DFT results

Compound  Symmetry  Functional  Remark  Result
KH₄C₂PO₆  P2₁  r²SCAN  signs depend on the cell's orientation  piezoelectric stress constant (e14) 0.03 C/m2; piezoelectric stress constant (e16) -0.01 C/m2; piezoelectric stress constant (e21) 0.07 C/m2; piezoelectric stress constant (e22) 0.60 C/m2; piezoelectric stress constant (e23) 0.08 C/m2; piezoelectric stress constant (e25) -0.01 C/m2
Sr₂GaGeP  P2₁/m  HSE06 + SOC  -  intrinsic conductivity normalised by the scattering time τ along the axis of highest σ at 300 K 0.0040 ×10¹⁸ per Ω m s; intrinsic conductivity normalised by the scattering time τ along the axis of highest σ at 600 K 0.47 ×10¹⁸ per Ω m s; intrinsic conductivity normalised by the scattering time τ along the axis of highest σ at 900 K 2.8 ×10¹⁸ per Ω m s; electrical conductivity divided by relaxation time (undoped, second-best conducting axis, 300 K) 0.00091 ×10¹⁸ per Ω m s; electrical conductivity divided by relaxation time (undoped, second-best conducting axis, 600 K) 0.097 ×10¹⁸ per Ω m s; electrical conductivity divided by relaxation time (undoped, second-best conducting axis, 900 K) 0.53 ×10¹⁸ per Ω m s